DFT results

Within PBEsol, AlB2-type ThAl2 is found to have a resistivity of a square wire of width 8 nm at 300 K of 59.5 μΩ-cm.

Within r2SCAN, LuMg2Ga2 (I4/mmm) is found to have a formation energy per atom of -0.4 eV/atom.